When the Mg₂CdZnO₄ (112̄0) surface in No. 156 (film 6.6 angstroms in thickness) is calculated with PBEsol, the CBM depth below vacuum is 4.01 eV.
We ran SCAN on the Si (110) surface (H-capped slab of thickness 9.7 Å) and found that its CBM depth below vacuum is 3.59 eV.
We ran vdW-DF2 on a neutral Cd monovacancy (VCd) in a sheet of MgCdCl₄ (cell size N_atoms = 24) and found that its CBM depth below vacuum is 6.34 eV.
When the ScPO₄ (100) surface in No. 82 (film 5.7 angstroms in thickness) is calculated with PBE, the CBM depth below vacuum is 2.99 eV.
When an isolated sheet of Mo₄SeS₅Te₂ is calculated with r²SCAN (remark: doubtful), the CBM depth below vacuum is 4.16 eV.
When the SnSi₅ (112̄0) surface in No. 156 (H-capped slab of thickness 4.0 Å) is calculated with PBEsol, the CBM depth below vacuum is 3.07 eV.
We ran HSE03 on the Ge₂STe (010) surface in No. 8 (film 17.9 angstroms in thickness) and found that its CBM depth below vacuum is 4.01 eV.
We ran PBEsol on the (001) surface plane of ferruccite (NaBF₄) in No. 63 (film 3.5 angstroms in thickness) and found that its CBM depth below vacuum is 1.52 eV.
When the (100) surface of CdHg4Se5 in I-4m2 (6.6 Å film) is calculated with r2SCAN+D3(BJ), the CBM depth below vacuum is 4.64 eV.
When an isolated sheet of SnSSe in No. 8 (N = 2 layers) is calculated with HSE06 (remark: doubtful), the CBM depth below vacuum is 5.01 eV.
When the AlIn₅As₆ (010) surface in No. 8 (film 6.4 angstroms in thickness) is calculated with RPBE, the CBM depth below vacuum is 4.22 eV.
We ran PBEsol on the GeSiO₄ (010) surface in No. 65 (film 9.2 angstroms in thickness) and found that its CBM depth below vacuum is 5.63 eV.
We ran PBE+D4 on a (112̄0) surface slab of KCaCO₃F (~8 Å thick) and found that its CBM depth below vacuum is 1.83 eV.
We ran PBE+D4 on the InAl₂PAs₂ (100) surface in No. 44 (film 4.1 angstroms in thickness) and found that its CBM depth below vacuum is 3.74 eV.
When CuInS2 (chalcopyrite, I-42d) is measured, the electron affinity is 4.04 eV. We ran PBEsol on the chalcopyrite CuInS₂ (110) surface (film 5.8 angstroms in thickness) and found that its CBM depth below vacuum is 4.34 eV.
When a sheet of InGaSeTe in Cm (2 layers) is calculated with HSE06@PBE, the CBM depth below vacuum is 4.05 eV.
When the (010) surface of In3Ga2As5 in Cm (8.5 Å film) is calculated with PBE, the CBM depth below vacuum is 4.03 eV.
When the SnSiO₄ (010) surface in No. 65 (film 12.8 angstroms in thickness) is calculated with HSE06@PBE, the CBM depth below vacuum is 5.12 eV.
We ran HSE06 on a neutral S monovacancy (VS) (site 3 of 5) in a sheet of Sc₄SeS₅ (cell size N_atoms = 30) (remark: doubtful) and found that its CBM depth below vacuum is 4.85 eV.
In experiments on GaAs (F-43m), the electron affinity is 4.07 eV (300 K). When the wurtzite GaAs (112̄0) surface (film 6.0 angstroms in thickness) is calculated with HSE06@PBE, the CBM depth below vacuum is 4.24 eV.
When the (110) surface of Y2ScInN4 in P4mm (9.5 Å film) is calculated with PBEsol, the CBM depth below vacuum is 2.45 eV.
We ran r2SCAN+rVV10 on an isolated sheet of 2H-WTe₂ (layer count 1) and found that its CBM depth below vacuum is 3.72 eV.
When the Au₂O₃ (010) surface in No. 43 (film 9.6 angstroms in thickness) is calculated with PBEsol, the CBM depth below vacuum is 6.34 eV.
We ran HSE06@PBE on the LiSbTe₂ (112̄0) surface in No. 164 (film 8.5 angstroms in thickness) and found that its CBM depth below vacuum is 3.89 eV.
We ran PBEsol on the (010) surface of HfZrO4 in Pc (5.0 Å film) and found that its CBM depth below vacuum is 3.85 eV.
When the HfTiO₄ (110) surface in No. 109 (film 4.7 angstroms in thickness) is calculated with HSEsol, the CBM depth below vacuum is 3.51 eV.
When the (010) surface of Zn2SSe in Cm (3.9 Å film) is calculated with PBEsol, the CBM depth below vacuum is 3.29 eV.
We ran PBE+D3(BJ) on a sheet of CrI2 in Cmc21 (1 layer) and found that its CBM depth below vacuum is 4.25 eV.
We ran PBE on the ZrTiO₄ (001) surface in No. 13 (film 10.2 angstroms in thickness) and found that its CBM depth below vacuum is 3.60 eV.
Experimentally, BN (cubic, F-43m) has an electron affinity of -0.3 eV. We ran rev-vdW-DF2 on an isolated sheet of BN in No. 187 (N = 5 layers) and found that its CBM depth below vacuum is 1.62 eV.
When a (110) surface slab of MgZnO₂ (thickness ≈ 8 Å, indexed as {100} in the underlying cubic cell) is calculated with PBEsol, the CBM depth below vacuum is 3.32 eV.
We ran PBE on the (11-20) surface of CaMg2Bi2 in P-3m1 (9.5 Å film) and found that its CBM depth below vacuum is 3.42 eV.